Computed values

| compound | symmetry | functional | average volume per atom [Å^3/atom] |
|---|---|---|---|
| BaZnGa3 | I-4m2 | GGA-PBEsol | 21.3 |